Simulation summary

When YBeSi [No. 119] is calculated with r2SCAN, the average volume per atom is 17.5 A^3/atom.